Computed values

Calculations on Fe2MnSnN (P4/mmm) with vdW-DF2 (remark: doubtful: the run may have ended in a false, metastable or unconverged electronic or spin state) yield an electronic DOS in a window of about ±0.4 eV centered on the Fermi energy of 1.182 states/eV per atom, a spin polarization around the Fermi energy of 0.79 % and a highest spin moment of any atom of 0.131 Bohr magnetons.
Calculations on a neutral yttrium antisite on the tin site (12-fold site) in SbSn3Y2 (I41/amd, #141) (24-atom cell) with LDA yield an electronic DOS in a window of about ±0.4 eV centered on the Fermi energy of 0.484 states/eV per atom.
With rev-vdW-DF2, we obtain for a neutral vanadium antisite on the tantalum site (site 2 of 3) in C2TaV (P4mm, #99) (48-atom cell) an electronic DOS in a window of about ±0.4 eV centered on the Fermi energy of 0.461 states/eV per atom.
With r2SCAN, we obtain for Al5Mo2Ru (P4/mmm, #123) an electronic DOS in a window of about ±0.4 eV centered on the Fermi energy of 0.621 states/eV per atom.
With PBEsol, we obtain for a neutral gold antisite on the magnesium site in Au4Mg2SrY (R-3m, #166) (32-atom cell) an electronic DOS in a window of about ±0.4 eV centered on the Fermi energy of 0.480 states/eV per atom.
With TM, we obtain for an iodine-for-tellurium substitution in SScTe (Cmcm, #63) (1 in 12) an electronic DOS in a window of about ±0.4 eV centered on the Fermi energy of 0.317 states/eV per atom.
With r2SCAN, we obtain for a neutral titanium vacancy in Ba2LaO7Ti2 (I4/mmm, #139) (24-atom cell) an electronic DOS in a window of about ±0.4 eV centered on the Fermi energy of 0.486 states/eV per atom.
With r2SCAN, we obtain for Hf2MnAu9 (P4/mmm) an electronic DOS in a window of about ±0.4 eV centered on the Fermi energy of 0.706 states/eV per atom, a spin polarization around the Fermi energy of -7.11 % and a highest spin moment of any atom of 4.566 Bohr magnetons.
Calculations on Ni2PbPtO6 (R3) with PBEsol yield an electronic DOS in a window of about ±0.4 eV centered on the Fermi energy of 0.403 states/eV per atom, a spin polarization around the Fermi energy of -29.02 % and a highest spin moment of any atom of 1.240 Bohr magnetons.
Calculations on Al4Au8Ca (C2/m, #12) with v2-sregTM yield an electronic DOS in a window of about ±0.4 eV centered on the Fermi energy of 0.316 states/eV per atom.
Calculations on a neutral Y vacancy in Y3NiZn2Al3 (P-62m) (27-atom cell) with HSE06 yield an electronic DOS in a window of about ±0.4 eV centered on the Fermi energy of 0.501 states/eV per atom.
Calculations on a lithium-for-zinc substitution in Ca2Rh3Zn (R-3m, #166) (1 in 4) with HSE06 yield an electronic DOS in a window of about ±0.4 eV centered on the Fermi energy of 0.459 states/eV per atom.
Calculations on a neutral In vacancy in ZrIn2Ga (P4/mmm) (32-atom cell) with PBEsol yield an electronic DOS in a window of about ±0.4 eV centered on the Fermi energy of 0.468 states/eV per atom.
With PBEsol, we obtain for AlS9Ti8 (R3m, #160) (close pair) an electronic DOS in a window of about ±0.4 eV centered on the Fermi energy of 0.381 states/eV per atom and a pair interaction energy (negative = attractive) of 0.017 eV.
With r2SCAN, we obtain for a niobium-for-vanadium substitution (14-fold site) in V8W (I4/mmm, #139) (1 in 24) an electronic DOS in a window of about ±0.4 eV centered on the Fermi energy of 1.407 states/eV per atom.
With MS0, we obtain for a titanium-for-scandium substitution (next to 1 Co, 4 Rh, 6 Sc and 3 Zn) in CoRh2Sc4Zn (R-3m, #166) (1 in 16) an electronic DOS in a window of about ±0.4 eV centered on the Fermi energy of 0.499 states/eV per atom.
Calculations on AgInSrZn2 (C2, #5) with PBEsol yield an electronic DOS in a window of about ±0.4 eV centered on the Fermi energy of 0.499 states/eV per atom.
Calculations on Mo3Se6TaTe2 (P-6m2, #187) with HISS yield an electronic DOS in a window of about ±0.4 eV centered on the Fermi energy of 0.236 states/eV per atom.
Calculations on a zirconium-for-titanium substitution in L12 Pt3Ti (Pm-3m, #221) (12.5% Zr) with PBEsol yield an electronic DOS in a window of about ±0.4 eV centered on the Fermi energy of 0.663 states/eV per atom.
Calculations on a neutral Pt vacancy in NbPtCu4 (F-43m) (24-atom cell) with r2SCAN (remark: doubtful: the average over energy may be far from the value at the Fermi level itself, and can even change the other way) yield an electronic DOS in a window of about ±0.4 eV centered on the Fermi energy of 0.500 states/eV per atom.
Calculations on Pt substituting for Ni in Heusler LiNi2Ge (Fm-3m) (1 in 16) with PBEsol yield an electronic DOS in a window of about ±0.4 eV centered on the Fermi energy of 0.577 states/eV per atom.
Calculations on a neutral hafnium vacancy in Hf4Mn (I4/m, #87) (25-atom cell) with HSE06 yield an electronic DOS in a window of about ±0.4 eV centered on the Fermi energy of 0.623 states/eV per atom.
With r2SCAN, we obtain for TiNb5CoNi5 (Imm2) an electronic DOS in a window of about ±0.4 eV centered on the Fermi energy of 0.969 states/eV per atom.
With HSE06, we obtain for Co substituting for Fe (site 1 of 4) in Sc3Fe8Ga (Cm) (1 in 24) an electronic DOS in a window of about ±0.4 eV centered on the Fermi energy of 0.431 states/eV per atom, a spin polarization around the Fermi energy of -33.03 %, a total spin moment per cell of 53.81 Bohr magnetons and a highest spin moment of any atom of 2.981 Bohr magnetons.
With r2SCAN, we obtain for Sc3ZrO6 (P21/m) an electronic DOS in a window of about ±0.4 eV centered on the Fermi energy of 0.093 states/eV per atom, a polycrystalline shear modulus in the Voigt-Reuss-Hill approximation of 95.45 GPa, an aggregate Young's modulus Y (VRH) of 247.2 GPa, a Poisson's ratio from the Hill-averaged bulk and shear moduli of 0.295, a longitudinal wave speed cL in a polycrystal of 8.241 km/s and a transverse elastic wave velocity in the polycrystal of 4.445 km/s.
Calculations on a neutral tungsten vacancy in NbTe4W (P-3m1, #164) (48-atom cell) with rev-vdW-DF2 (remark: doubtful: the cells may differ in a second way, such as a distortion that only some of them made, so their differences needn't come from the stated change) yield an electronic DOS in a window of about ±0.4 eV centered on the Fermi energy of 0.616 states/eV per atom.
Calculations on Ga2PtZr2 (P4/mbm, #127) with HISS yield an electronic DOS in a window of about ±0.4 eV centered on the Fermi energy of 0.247 states/eV per atom.
With LDA, we obtain for a neutral Al-on-Cu antisite (next to 8 Al and 3 Cu) in Ni2Cu4Al9 (P-3m1) (45-atom cell) an electronic DOS in a window of about ±0.4 eV centered on the Fermi energy of 0.278 states/eV per atom.
With PBEsol, we obtain for a neutral hafnium vacancy in HfMoN4Zr2 (P3m1, #156) (32-atom cell) an electronic DOS in a window of about ±0.4 eV centered on the Fermi energy of 0.423 states/eV per atom.
Calculations on an aluminum-for-cobalt substitution (5-fold site) in Co2Ge2Y (Cmme, #67) (1 in 12) with PBEsol yield an electronic DOS in a window of about ±0.4 eV centered on the Fermi energy of 0.664 states/eV per atom.
Calculations on a neutral molybdenum antisite on the niobium site in ordered Ta0.5Nb0.5Mo2P3 (P-6m2, #187) (48-atom cell) with SOGGA yield an electronic DOS in a window of about ±0.4 eV centered on the Fermi energy of 0.435 states/eV per atom.
With vdW-DF-cx, we obtain for PtPd9Sn2 (P4/mmm) an electronic DOS in a window of about ±0.4 eV centered on the Fermi energy of 0.933 states/eV per atom.